Calculated properties

Calculations on the Ir(111) surface step HCOOH(a) → CHOH(a) + O(a) (1.9 MeCp/nm² preadsorbed) (A = 1.61 nm²) with r²SCAN+rVV10//rev-vdW-DF2 (remark: the same calculation in rev-vdW-DF2 missed its lab check on clean surfaces' barriers) yield an intrinsic activation energy of the surface step, from the adsorbed reactant of 0.74 eV and a reverse Ea relative to isolated adsorbed products of 0.65 eV.

With r²SCAN+rVV10 + harmonic transition-state theory on rescaled r²SCAN geometries and vibrations, we obtain for diffusion of interstitial carbon in TiAlN₂ in I4₁/amd (resting configuration: C substituting for N, displaced N atom pushed off its site, minimum-diffusivity direction [001]) (remark: not checked against measurements; most of the impurity would be trapped at vacancies, so a measured diffusivity would be lower) a base-10 logarithm of the diffusivity D (m²/s) at 100 °C of -39.7, a base-10 logarithm of the diffusivity D (m²/s) at 400 °C of -24.7, a base-10 logarithm of the diffusivity D (m²/s) at 800 °C of -17.7, a diffusion Ea (local Arrhenius slope, 400 °C) of 2.50 eV and a common logarithm of the diffusion frequency factor D₀ in m²/s at 400 °C of -6.0.

Calculations on an O atom (neighbours Ga at 1.82 Å (which has 4 O), Zn at 1.94 Å (4 O), Zn at 1.96 Å (4 O)) in amorphous Ga-Zn oxide (Ga:Zn = 1:2) (defect-free, quenched sample 4, 1 eV broadening, energy scale calibrated to ZnO's measured peak) with r²SCAN with half a core hole (remark: such values missed their lab check; a learned potential made the glass) yield a leading-edge position of the O K-edge XAS at σ_abs = 0.25 Mb of 531.86 eV, an absorption-weighted mean photon energy ⟨E⟩ at the O K edge from 528 to 548 eV of 538.96 eV, a X-ray absorption peak energy Ep (O K edge, 1st of 2 peaks) of 534.7 eV and an O K-edge NEXAFS peak energy (2nd peak out of 2) of 538.9 eV.

Calculations on a Zn atom (neighbours O at 1.91, 1.96 and 2.04 Å; H at 1.72 Å; nearest metal Zn at 2.76 Å; 1.72 Å from the defect) at an O vacancy holding two H (charge 0; as two H on metals; the missing O was bonded to 1 In, 1 Ga and 2 Zn; nearest metals Zn at 1.9 Å, Zn at 2.0 Å, In at 2.2 Å, Ga at 2.3 Å and Ga at 3.6 Å) in amorphous In-Ga-Zn oxide (In:Ga:Zn = 1:4:1) with HSE06 ΔSCF on r²SCAN geometries (remark: not checked against measurements; a learned potential made the glass; includes a lasting rearrangement of the glass) yield a Zn 2p chemical shift in binding energy, referenced to the average of all Zn sites in the defect-free film of 0.54 eV.

Calculations on the reaction 1/2 N2(g) → N(surface) on N/Rh(111) with 8.0 N atoms nm⁻² adsorbed on the originally clean surface (cell area 0.75 nm²) with RPBE//r²SCAN+rVV10 (remark: r2SCAN+rVV10 missed its lab check; r2SCAN+rVV10's magnetism here may be an artefact) yield a cumulative average reaction energy up to this coverage, starting from zero of 0.44 eV and a mean differential reaction energy over the coverage step from 5.4 per nm² to this coverage of 1.11 eV.

With rev-vdW-DF2, we obtain for CHOH adsorbed on the (10-15) surface of ruthenium precovered with 1.2 dmpd per nm² (1.69 nm² cell, dmpd: 2,4-dimethylpentadienyl) (remark: this method missed its lab check on clean surfaces; the clean surface's cell may differ in width) a change in E_ads with respect to the pristine surface (positive = less strongly bound) of -0.06 eV.

With HSE06 ΔSCF on r²SCAN+rVV10 geometries, we obtain for a C atom (in C12H33HfN4; bonded to 3 H and N; C-N 1.44 Å; one of 3 alike) of reacted Hf(NEtMe)4 (turned into C12H33HfN4 (with H from the slab, on O)) on a-SiO₂ with OH coverage of 4.1 nm⁻² (surface concentration Γ = 0.69 nm⁻²) (remark: not checked against measurements; one small patch, and a learned potential made the glass; the surface is metastable, as it has a lower form; other products may be lower) a carbon 1s core-electron binding-energy shift relative to C bonded to 3 H and N in gaseous Hf(NEtMe)4, averaged over 4 such atoms of -0.78 eV.

Calculations on Si-doped InAlP₂ (P4̅m2), 6.25% Si_P, 1.4×10²¹ cm⁻³ (ordered alloy phase, periodic dopants in the neutral charge state, undoped r2SCAN lattice vectors, spin-orbit effects omitted) with TASK on r²SCAN geometries (remark: the same calculation in HSE06 missed its lab check) yield a rigid-band optical effective mass of the undoped host along the c axis at the same hole density of 0.706 m0 and an optical effective mass perpendicular to the c axis of the undoped host in the rigid-band approximation at the same hole concentration of 0.662 m0.

Calculations on H_i at the SiO₂/GaN interface for both polarities of GaN (1.6 Å into the amorphous SiO2 from interface 1, the Ga face, (0001), of GaN against SiO2, bonded to 1 O at charge +1, bonded to 1 Ga at charge -1) with hybrid DFT (HSE06) (remark: one site in one model; this method missed its lab check; includes rebonding) yield a total mass-weighted displacement, +1/-1 of 5.9 amu^½ Å.

With DFT (r2SCAN), we obtain for an In atom (bonded to 6 O at 2.12 to 2.34 Å) (the 2nd highest in coupling of 3 such) in amorphous In-Zn-O with In:Zn = 5:1 (undefected host, quenched structure no. 4) (remark: such values missed their lab check, which had only other elements; a learned potential made the glass; the sign means little, as η is near 1) an indium-115 quadrupolar coupling C_Q of -128 MHz and a quadrupolar asymmetry of 0.99.

Calculations on the outward O diffusion step at the NiSi(010) surface terminated by Ni and Si (lattice axes b < a < c, O coverage 5.2 nm⁻² (3 atoms per cell), most weakly bound adatom moved from its most stable site up to 2.15 Å deep to its most stable surface site, other adatoms remaining on the surface) with r²SCAN+rVV10 + harmonic transition-state theory on rescaled rev-vdW-DF2 geometries and vibrations (remark: not checked against measurements; a whole plane shifted sideways, so it may depend on the slab's size; metastable, as a structure with a displaced host atom lies lower; a lower route may have been missed) yield a decimal logarithm of the rate constant k in reciprocal seconds at 200 °C of 9.2, a decimal logarithm of the rate constant k in reciprocal seconds at 300 °C of 9.9 and a decimal logarithm of the rate constant k in reciprocal seconds at 400 °C of 10.4.

With PBEsol on HSE06 geometries, we obtain for the zinc–sodium complex (Zn_Si–Naᵢ) in silicon (charge 0, spin 1/2, about Cs symmetry, nucleus: Zn with 4 Si at 2.29 to 2.71 Å and 1 Na at 2.50 Å, part of the defect, 2.71 Å from the atom with the most spin) (remark: probably depends on the cell's size) a CQ(⁶⁷Zn) of 32.9 MHz and a Voronoi spin population of the atom of 0.067 electrons.

With hybrid DFT (HSE06), we obtain for the lanthanum–yttrium complex (LaZr–YZr) in monoclinic zirconium oxide in P2₁/c (-1 charge state, S = 1/2, symmetry close to C1) (remark: this charge is never the stable one) a total spin population on the La atoms of 0.03 electrons, a total spin population on the O atoms of 0.99 electrons, a total spin population on the Y atoms of -0.01 electrons and a total spin population on the Zr atoms of -0.02 electrons.

With DFT (r2SCAN), we obtain for In on Zn's site in zinc-blende ZnSe in F-43m (charge +1) (remark: such values missed their lab check, which had only other elements) an initial-state Se 3d core-level binding-energy shift relative to the perfect crystal, averaged over 4 atoms 2.6 Å from the defect center of 0.69 eV and an initial-state Zn 2p core-level binding-energy shift relative to the perfect crystal, averaged over 12 atoms 4.1 Å from the defect center of 0.39 eV.

Calculations on one added water molecule (whole or as two hydroxyls) in amorphous In-Ga oxide (In:Ga = 3:1) with HISS (remark: a learned potential made the glass; not checked against measurements, and a related check on crystals missed) yield a site-to-site standard deviation beside voids of the dissociated-minus-intact energy (two hydroxyls minus whole molecule) of 0.48 eV.

Calculations on the solution-phase reaction C₆H₆O₃ + [SiO₂(OH)₂]²⁻ → H₂O + [SiO₂(C₆H₅O₃)(OH)]²⁻ (solvent: water) (ligand, in any protonation state: maltolate) with r²SCAN-D4/SMD//B3LYP-D4 with 12 explicit outer waters (remark: not checked against measurements, and ωB97M-V/SMD's mean absolute error on binding constants is 2.5 log units; a structure keeps a stray imaginary mode) yield a decadic logarithm of Keq at 25 °C of -0.3.

With hybrid DFT (HSE06), we obtain for Ca on Hf's site next to W on Hf's site in monoclinic HfO2 in P21/c (charge -2, spin 1, about C1 symmetry, nucleus: Hf with 7 O at 1.97 to 2.30 Å, 3.39 Å from the atom with the most spin) (remark: hardly checked against measurements for such a metal; the isotropic part lacks core polarization) a ¹⁷⁷Hf A-tensor eigenvalue of smallest magnitude of 3.38 MHz, a principal component of A(¹⁷⁷Hf) with the second-largest magnitude of 3.92 MHz and a ¹⁷⁷Hf A-tensor eigenvalue of largest magnitude of 5.05 MHz.

With DFT (r2SCAN), we obtain for an O atom (bonded to 3 In and 1 Zn; 3.52 Å from the defect) at an O vacancy (charge +2; the missing O was bonded to 4 Zn; nearest metals Zn at 2.0 Å, Zn at 2.1 Å, Zn at 2.3 Å, Zn at 2.5 Å and Zn at 3.5 Å) in amorphous In-Zn-O with In:Zn = 1:2 (remark: not checked against measurements; a learned potential made the glass; includes a lasting rearrangement of the glass; without the cell's charged background, about 0.2 eV higher per unit of positive charge; with the core hole its sign may differ) an O 1s BE shift (initial state only) vs. mean O BE of the defect-free film of 0.68 eV and an O 1s binding energy shift without final-state effects, relative to the same atom in the absence of the defect of 0.37 eV.

Calculations on Br at the Σ9 (114)[1-10] symmetric tilt grain boundary in bcc Mo (one solute atom per 0.84 nm²) with RPBE (remark: the same calculation in r2SCAN missed its lab check) yield a lowest segregation energy, referenced to a substitutional site in bulk Mo (negative values favour segregation) of -1.56 eV.

With RPBE//rev-vdW-DF2, we obtain for the elementary step Si₃H₈* ⟶ SiH₃SiH₂* + SiH₃* on Mo₃Si(110) (Si termination) precovered with 3.0 CO/nm² (A = 1.35 nm²) a saddle-point energy with respect to the gaseous reactant of -0.46 eV and a transition-state destabilisation relative to the clean surface, both energies referenced to the gas (positive = less stable) of 0.10 eV.

Calculations on the band of the symmetric Mo-F stretch of F bonded to Mo (mixed with the Al-O stretch of OH bonded to two Al; bend of OH bonded to two Al; one mode per cell) at the reacting site before the step O-H* + O-MoF5* → (O)2MoF4* + HF (earlier: MoF6 binds at O-H and loses F as HF) on hydroxylated α-Al2O3(0001), with 15.3 bridging OH per nm² (1.4 nm² cell) with DFT (PBEsol) (remark: not checked against measurements; less sure, as it couples to atoms that were held; rough, from few k-points) yield an IR intensity per cell summed over both in-plane directions of 260 km/mol.

Calculations on the reaction I* + H* → HI(g) (recombinative desorption) at an adatom and the nearest rest atom (Ge-I and Sn-H) on otherwise clean germanium(111)-2×2 with adatoms (surface supercell of 1.66 nm²) with transition-state theory on HSE06-D3(BJ)//r²SCAN+rVV10 (remark: r2SCAN+rVV10 missed its lab check on barriers; the products lie above the transition state; the saddle may be that of another motion) yield a log10 of the rate constant in s⁻¹ at 300 °C of 4.1, a log10 of the rate constant in s⁻¹ at 400 °C of 5.4 and a log10 of the rate constant in s⁻¹ at 500 °C of 6.5.

With ωB97X-D3(BJ), we obtain for the post-reactive complex for WO₂(C₂H₅)Cl + Zn(C₂H₅)₂ → WO₂(C₂H₅)₂ + Zn(C₂H₅)Cl (ligand exchange, gas phase) (2S+1 = 1) a d(W–Cl) for the bond broken by the reaction of 2.67 Å, a Mayer bond order (MBO) of the W–Cl bond cleaved during the reaction of 0.41, a d(Zn–C) for the bond broken by the reaction of 4.11 Å, a Mayer bond order (MBO) of the Zn–C bond cleaved during the reaction of 0.00, a W–C separation for the bond created by the reaction of 2.12 Å and a bond order (Mayer) of the W–C bond formed on going from reactants to products of 1.03.

With hybrid DFT (HSE06), we obtain for interstitial oxygen near the interface between HfO₂ and Si(001) (0.9 Å into the amorphous HfO2 from interface 2, the lower (001) face of Si against HfO2, bonded to 1 Hf + 1 Si at charge 0, bonded to 1 Hf + 1 Si at charge -2) (remark: one site in one model; its rebonding leaves an atom further out short of a bond) an integrated spin density in charge state -1 of 1 Bohr magnetons, a nearest-neighbor distance of the O atom, to Si, charge state -1 of 1.689 Å, an IAO charge on the oxygen atom (q = -1) of -0.92 e and a peak single-atom spin from Hirshfeld population analysis, on Si, in the -1 charge state of 0.51 Bohr magnetons.

With DFT (r2SCAN), we obtain for GaAlAs₂ (P-4m2) with a substitutional Mg concentration of 6.8×10²⁰/cm³ (6.25% of Al lattice sites) (ordered alloy phase, periodic dopants in the neutral charge state, undoped r2SCAN lattice vectors, spin-orbit effects omitted) (remark: not checked against measurements) a ΔEV on doping (host-core aligned) of 0.066 eV, a Bloch spectral weight of the VB edge of 97 %, a projection of the VBM state onto Mg of 0.5 %, a CBM shift upon doping, with host-core alignment of 0.039 eV, a remaining spectral weight at the bottom of the conduction band of 98 % and a proportion of the CBM wavefunction residing on Mg of 0.1 %.

Calculations on an O vacancy with one H 3.8 Å away (charge 0; as H on metal; the missing O was bonded to 2 In and 1 Zn; the metals nearest to the vacant site are Zn at 1.6 Å, Ga at 1.8 Å, Zn at 2.2 Å, Zn at 3.1 Å and In at 3.1 Å) in a-In–Ga–Zn–O with cation ratio In:Ga:Zn = 2:1:2 with DFT (r2SCAN) (remark: not checked against measurements; a learned potential made the glass; this form is never the stable one in HSE06) yield a standard deviation of the full EPR spectrum due to In, Ga and H hyperfine splittings of 59.0 mT, an RMS field spread σB of the whole In, Ga and H EPR hyperfine pattern about its center of gravity (largest single-nucleus contribution excluded) of 6.4 mT and a spin PR (fraction of the ~160-atom supercell) of 0.050.

With rev-vdW-DF2//r²SCAN+rVV10, we obtain for the etch step *OH + *OH → *O + H2O(g) (H2O forming from OH and a neighbouring OH; once the site has reacted with 2 HCl) on bare (110)-oriented rutile GeO₂ surface (in-plane cell area of 1.07 nm²) (remark: not checked against measurements; a better way to the gas may need less; sensitive to the slab's thickness; the initial surface may have a lower form) an overall barrier height (greatest energy of any state above any preceding one, desorption steps included) of 2.95 eV.

Calculations on a C atom (in C5H5Co; bonded to H, 2 C and Co; one of 5 alike) of the adsorbed product of the step CoCp2 → Co(C5H5)* + C5H5* on bare Al(111) (coverage 0.91 per nm²) with PBEsol ΔSCF on r²SCAN+rVV10 geometries (remark: its lab check passed, but had no case like this; the product may have lower forms) yield a C 1s BE (vs. EF, one-point calibration to experiment) of 284.77 eV.

Calculations on vacancy-mediated migration of chromium in hafnium mononitride in Fm-3m (substitutional on the Hf site, paired with a Hf vacancy, chemical potentials limited by the elemental phases or spontaneous vacancy formation, competing compounds neglected) with DFT (r2SCAN) (remark: this method missed its lab check; diffusion in real samples may be far faster) yield a Q with thermal equilibrium vacancies (Hf-rich limit) of 4.41 eV and a Q with thermal equilibrium vacancies (N-rich limit) of 3.53 eV.

With harmonic transition-state theory on r²SCAN+rVV10//rev-vdW-DF2, we obtain for the reaction AlH(N(CH3)2)* → Al(N(CH3)2)* + H* on Al-terminated D023-ZrAl3(110) (remark: the same calculation in rev-vdW-DF2 missed its lab check on barriers) a lg(k_fwd/s⁻¹) at 200 °C of 5.5, a lg(k_fwd/s⁻¹) at 300 °C of 6.8, a lg(k_fwd/s⁻¹) at 400 °C of 7.8 and a log10 of the reverse reaction rate per site in s⁻¹ at unit coverages and 300 °C of 9.4.

Calculations on As on Ge's site at the 90° Shockley partial in Ge in Fd-3m (Burgers vector 1/6⟨112⟩, line along ⟨110⟩, glide plane (111), core structure: glide set, with the single-period reconstruction, one defect per 16.1 Å of line) with DFT (r2SCAN) yield a d_min(As–X) in bulk, X = any neighboring atom, charge state +1 of 2.50 Å and a q_Löwdin(As), bulk, defect charge +1 of 0.08 e.

With DFT (r2SCAN), we obtain for interstitial Cr in a-SiCN:H with 39 at.% H (charge q = 0, average of all cells) (remark: not checked against measurements; the glass is a bond-switching model; a lower path may be missing; a saddle is unconfirmed) an energy barrier to migrate 10 Å from the most stable site of 2.57 eV.